Calculated properties

Ir(111), with a quarter layer of O in fcc hollows (2×2), C atom (in CH3; bonded to 3 H, and to O of the surface) of reacted AlMeCl2 (split into AlCl2 (on Ir and O) and CH3 (on O)), coverage 0.98 per nm² | r²SCAN+rVV10 (remark: other products may be lower) | bond length C-H 1.09 Å | bond length C-O (to the surface) 1.43 Å | height above the adsorbate-free surface's top heavy atom 1.8 Å
gaseous tetrakis(ethylmethylamido)zirconium (Zr(NEtMe)4), C atom (bonded to 2 H, N and C; one of 4 alike), isolated molecule | r²SCAN+rVV10 | bond length C-H 1.10 Å | bond length C-N 1.44 Å | bond length C-C 1.52 Å
amorphous SiO₂ surface with OH at an areal density of 4.1 nm⁻², C atom (in a molecule with no bond to the surface; bonded to 2 H, C and S) of intact adsorbed EtSH, surface coverage 0.69 nm⁻² | r²SCAN+rVV10 (remark: one small patch, and a learned potential made the glass; the surface is metastable, as it has a lower form) | bond length C-H 1.09 Å | bond length C-C 1.51 Å | bond length C-S 1.83 Å | height above the adsorbate-free surface's top heavy atom -0.6 Å
bare Cu(111), C atom (bonded to 3 H and O; one of 3 alike) of intact adsorbed Si(nPr)(OMe)3, coverage 0.67 per nm² | r²SCAN+rVV10 | bond length C-H 1.09 Å | bond length C-O 1.44 Å | height above the adsorbate-free surface's top heavy atom 2.9 Å
hydroxylated α-Al2O3(0001), with 15.3 bridging OH per nm², C atom (in a molecule with no bond to the surface; bonded to H, O and 2 C) of intact adsorbed iPrOH, coverage 0.73 per nm² | r²SCAN+rVV10 | bond length C-H 1.09 Å | bond length C-O 1.42 Å | bond length C-C 1.52 Å | height above the adsorbate-free surface's top heavy atom 3.4 Å
bare β-Si3N4(0001), C atom (in CH3; bonded to 3 H, and to Si of the surface; one of 3 alike) of reacted GaMe3 (split into Ga (on N) and 3 × CH3 (on Si)), coverage 0.67 per nm² | r²SCAN+rVV10 (remark: the surface is metastable, as it has a lower form; other products may be lower) | bond length C-H 1.09 Å | bond length C-Si (to the surface) 1.86 Å | height above the adsorbate-free surface's top heavy atom 1.4 Å
clean (111) surface of rhodium, C atom (in C2H5Zn; bonded to 2 H, C and Zn) of reacted ZnEt2 (split into C2H5Zn (on Rh) and C2H5 (on Rh)), surface coverage 1.01 nm⁻² | r²SCAN+rVV10 (remark: other products may be lower) | bond length C-H 1.09 Å | bond length C-C 1.52 Å | bond length C-Zn 1.96 Å | height above the adsorbate-free surface's top heavy atom 4.0 Å
clean (110) surface of molybdenum, C atom (bonded to H and 2 C, and to 3 Mo of the surface; one of 2 alike) of intact adsorbed MgCp2, surface coverage 0.89 nm⁻² | r²SCAN+rVV10 (remark: partly dissociated, with a bond stretched by over 18%) | bond length C-H 1.14 Å | bond length C-C 1.48 Å | shortest bond length C-Mo (to the surface) 2.34 Å | longest bond length C-Mo (to the surface) 2.53 Å | height above the adsorbate-free surface's top heavy atom 1.9 Å
Si(100)-(2×1), with one OH and one H on each dimer, and every OH on the same side of the row, C atom (in C5H2F6O2; bonded to H and 2 C) of reacted hexafluoroacetylacetone (enol) (inserted into a surface Si-Si bond), coverage 0.85 per nm² | r²SCAN+rVV10 (remark: other products may be lower) | bond length C-H 1.08 Å | shortest bond length C-C 1.33 Å | longest bond length C-C 1.51 Å | height above the adsorbate-free surface's top heavy atom 0.9 Å
RuAl(110) (clean surface), C atom (in C11H22HfN3; bonded to H and 2 C) of reacted HfCp(NMe2)3 (split into C11H22HfN3 (on Al and Ru) and H (on Ru)), surface coverage 1.00 nm⁻² | r²SCAN+rVV10 (remark: other products may be lower) | bond length C-H 1.08 Å | bond length C-C 1.41 Å | height above the adsorbate-free surface's top heavy atom 2.6 Å
bare NiSi(010), in the setting Pnma, whose b is the shortest axis, C atom (bonded to 3 H and Pt; C-Pt 2.05 Å; one of 2 alike) of intact adsorbed Pt(MeCp)Me3, coverage 0.89 per nm² | r²SCAN+rVV10 (remark: the thin slab distorts; the surface is metastable, as it has a lower form; partly dissociated, with a bond stretched by over 18%; at best metastable, as a reacted form is lower) | bond length C-H 1.09 Å | height above the adsorbate-free surface's top heavy atom 3.2 Å
gaseous methanethiol (MeSH), C atom (bonded to 3 H and S), molecule in isolation | r²SCAN+rVV10 | bond length C-H 1.09 Å | bond length C-S 1.81 Å
amorphous HfO₂ surface with OH at an areal density of 6.7 nm⁻², C atom (bonded to H, N and 2 C; one of 2 alike) of intact adsorbed SiH3(NiPr2), surface coverage 0.84 nm⁻² | r²SCAN+rVV10 (remark: one small patch, and a learned potential made the glass) | bond length C-H 1.10 Å | bond length C-N 1.47 Å | bond length C-C 1.53 Å | height above the adsorbate-free surface's top heavy atom 0.0 Å
clean C54-TiSi₂(001), C atom (bonded to H and 2 C) of intact adsorbed hexafluoroacetylacetone (enol), surface coverage 0.64 nm⁻² | r²SCAN+rVV10 (remark: the thin slab distorts; the surface is metastable, as it has a lower form) | bond length C-H 1.09 Å | shortest bond length C-C 1.35 Å | longest bond length C-C 1.49 Å | height above the adsorbate-free surface's top heavy atom 2.9 Å
ZrO₂(-111) (monoclinic, hydroxylated, bridging OH at 4.5 nm⁻²), C atom (bonded to H and 2 C) of intact adsorbed acetylacetone (enol), surface coverage 0.75 nm⁻² | r²SCAN+rVV10 (remark: at best metastable, as a reacted form is lower; a bond of the surface opens) | bond length C-H 1.08 Å | shortest bond length C-C 1.35 Å | longest bond length C-C 1.51 Å | height above the adsorbate-free surface's top heavy atom 1.9 Å
Ru(0001), with a quarter layer of O in hcp hollows (2×2), C atom (in C8H10O2Ru; bonded to 3 H and C; one of 2 alike) of the adsorbed product of the step Ru(dmbd)(CO)3 → Ru(dmbd)(CO)2* + CO* (dmbd = 2,3-dimethylbutadiene), coverage 0.99 per nm² | r²SCAN+rVV10 (remark: the product may have lower forms) | bond length C-H 1.09 Å | bond length C-C 1.50 Å | height above the adsorbate-free surface's top heavy atom 3.0 Å
gaseous (N,N'-diisopropylacetamidinato)copper dimer ([Cu(iPr-amd)]2), C atom (bonded to 3 H and C; C-C 1.53 Å; one of 8 alike), isolated molecule | r²SCAN+rVV10 | bond length C-H 1.09 Å
clean (110) surface of tungsten, C atom (bonded to H, 2 C and Ru; C-C 1.42 to 1.47 Å, C-Ru 2.17 Å) of intact adsorbed Ru(EtCp)2, surface coverage 0.88 nm⁻² | r²SCAN+rVV10 (remark: partly dissociated, with a bond stretched by over 18%) | bond length C-H 1.08 Å | height above the adsorbate-free surface's top heavy atom 3.4 Å
gaseous (3-dimethylaminopropyl)dimethylindium (InMe2(dmp)), C atom (bonded to 2 H, C and In), molecule in isolation | r²SCAN+rVV10 | bond length C-H 1.09 Å | bond length C-C 1.53 Å | bond length C-In 2.20 Å
TiN(100) (clean surface), C atom (bonded to 2 H and 2 C; one of 4 alike) of intact adsorbed HexSH, surface coverage 0.86 nm⁻² | r²SCAN+rVV10 | bond length C-H 1.10 Å | bond length C-C 1.52 Å | height above the adsorbate-free surface's top heavy atom 3.4 Å
GaAs(110) (clean surface), C atom (in C2H5Zn; bonded to 3 H and C) of reacted ZnEt2 (split into C2H5Zn (on As) and C2H5 (on Ga)), surface coverage 0.74 nm⁻² | r²SCAN+rVV10 (remark: other products may be lower) | bond length C-H 1.09 Å | bond length C-C 1.53 Å | height above the adsorbate-free surface's top heavy atom 2.6 Å
AlN(10-10) (clean surface), C atom (bonded to H and 2 C; one of 5 alike) of intact adsorbed aniline, surface coverage 1.08 nm⁻² | r²SCAN+rVV10 | bond length C-H 1.08 Å | bond length C-C 1.39 Å | height above the adsorbate-free surface's top heavy atom 3.0 Å